First-principles data

Zn on Ga's site in zinc-blende GaAs (space group F-43m) (charge -1) was studied in r²SCAN, where its on-site force constant of Zn (in any direction) equals 7.1 eV/Å².
Within r²SCAN, Zn on Si's site in 3C-SiC (space group F-43m) (charge -2) is found to have an on-site force constant of Zn (in any direction) of 13.1 eV/Å².